First-principles data

Formula; Symmetry; Case; experiment; Theory; Theoretical band gap [eV]
BiSbTe3; R3m; -1.5% biaxial strain in the (0001) plane; -; rev-vdW-DF2; 0.15
tin(II) oxide; #57; -; SnO (P4/nmm): band gap = 0.7 eV (indirect, optical absorption); rev-vdW-DF2; 1.71
Heusler LuCu2In; Fm-3m; -; -; WC; 0.00
Ba3AsPO8; #160; -; -; HSE06@PBE; 6.40